the dissociative (e,2e) reaction of gas-phase TiFCl leading to neutral TiCl and the F⁺ ion was studied in PBE0-D3(BJ)//ωB97X-D3(BJ) (remark: not checked against measurements), where its reaction threshold energy from thermochemistry at 0 K equals 23.67 eV.
dissociative electron attachment to gas-phase RhOF2 yielding O⁻ and RhF2 was studied in CCSD(T)//ωB97X-D3(BJ) (remark: not checked against measurements; some of this molecule's thresholds have a large triples correction), where its reaction threshold energy from thermochemistry at 0 K equals 1.88 eV.